Calculated properties

rev-vdW-DF2 predicts that a neutral Rh antisite on the Al site in rhombohedral Ca2Rh3Al (R-3m) (24-atom supercell, referenced to the pure elements) (remark: doubtful: it includes the strain energy of another functional's geometry) has a defect formation enthalpy ΔHf of 1.4 eV.

r2SCAN+rVV10 gives Pb substituting for Cu in stannite-type Cu2CoSnSe4 (site fraction 1/8) (remark: doubtful) a net μ_spin per cell of 0.003 Bohr magnetons and a maximum local spin moment of 2.252 Bohr magnetons.

PBEsol predicts that the (001) surface of tetragonal ErTiGe (P4/nmm) (film thickness 7.6 Å) has a work function Φ of 2.9 eV.

r2SCAN predicts that B substituting for Ge in BeHgGeSe4 (I-4) (1 in 5) has an a-axis lattice constant of 5.672 Å, a lattice parameter c of 10.27 Å, a ⟨dNN⟩ (dopant site, 4-fold coordination) of 2.084 Å and an atomic volume change ΔΩ/Ω0 of -2.904 %.

optB88-vdW predicts that Ru6RhAl7 (P4/mmm) (remark: doubtful: it includes the strain energy of another functional's geometry) has a formation enthalpy of -0.7 eV atom⁻¹.

PBEsol predicts that the (110) surface of tetragonal Ba4Mg5La (P4/mmm) (film thickness 5.9 Å) has a work function Φ of 2.7 eV.

r2SCAN gives monoclinic Mg8PSe7 (Cm) (large pair separation) a net μ_spin per cell of 2 Bohr magnetons, a maximum local spin moment of 0.492 Bohr magnetons and a defect–defect interaction energy (negative if attractive) of -0.035 eV.

PBEsol gives a (110) film of CaScAu4 (about 10 Å thick, with Pd for the outermost Au) (remark: doubtful) a DOS within ~0.2 eV of EF of 0.455 states/eV per atom.

r2SCAN predicts that a neutral S vacancy defect (site 2 of 4) in trigonal MgCd5S4Te2 (P3m1) (36-atom supercell, referenced to the pure elements) has a defect formation enthalpy ΔHf of 3.3 eV.

HSE12 predicts that the (11-20) surface of rhombohedral Au4In2Sb (R-3m) (film thickness 5.4 Å) has a work function Φ of 4.5 eV.

PBEsol gives a neutral Al antisite on the Pd site (next to 1 Al, 6 Pd and 7 Sc) in trigonal Sc2Pd3Al (P-3m1) (48 atoms per supercell) a DOS within ~0.4 eV of EF of 0.545 states/eV per atom.

r2SCAN predicts that orthorhombic Hg3ZnTe4 (Amm2) has an a-axis lattice constant of 4.558 Å, a b of 9.136 Å and a lattice parameter c of 12.94 Å.

PBEsol gives triclinic Hf11WO3 (P1) (large pair separation) a shortest W–W distance of 4.945 Å.

HISS+SOC gives trigonal RaCa2As2 (P-3m1) a calculated minimum direct band gap of 2.440 eV.

r2SCAN+rVV10+SOC gives Te substituting for Bi (site 1 of 2) in rhombohedral LiIrBi2O6 (R3) (site fraction 1/8) a DOS within ~0.4 eV of EF of 0.357 states/eV per atom.

EV93 predicts that the (001) surface of monoclinic Mg4Pt2Ga3 (C2/m) (film thickness 10.9 Å) has a work function Φ of 3.4 eV.

TM predicts that the (110) surface of monoclinic Au5Zn2Al2 (C2/m) (film thickness 8.2 Å) has a DOS within ~0.2 eV of EF of 0.340 states/eV per atom.

MS1 predicts that the (10-10) surface of rhombohedral Sc4Au3Sn (R-3m) (film thickness 6.9 Å) (remark: doubtful: it includes the strain energy of another functional's geometry) has a surface energy of 1.3 J/m².

HSE06 gives the (110) surface of cubic MgIrAgIn (F-43m) (film thickness 6.8 Å) a calculated band gap of 0.0 eV.

HSE06 gives the (11-20) surface of ZrNbW2N4 (P-6m2) (7.3 Å film) (remark: doubtful: it includes the strain energy of another functional's geometry) a surface energy of 2.2 J/m².

LDA predicts that the (110) surface of monoclinic Rh4CoNi5 (C2/m) (film thickness 10.5 Å) has a calculated band gap of 0.0 eV.

PBEsol predicts that the (100) surface of tetragonal KCdAs (P4/nmm) (film thickness 4.5 Å) has an E_vac − E_VBM of 2.6 eV.

vdW-DF2 gives the (100) surface of tetragonal K2CdGeO4 (I-4) (film thickness 8.8 Å) a CBM depth below vacuum of 4.1 eV.

MACE-MPA-0 (machine-learned potential) gives Y2ScGa6 (P6/mmm) (remark: doubtful: the cell is unstable against strain in DFT) a VRH shear modulus G of 40.84 GPa, an isotropic Young's modulus in the Voigt–Reuss–Hill (VRH) scheme of 101.9 GPa, a c11 of 173.4 GPa, a c12 of 39.17 GPa, a c13 of 59.88 GPa and a c33 of 55.03 GPa.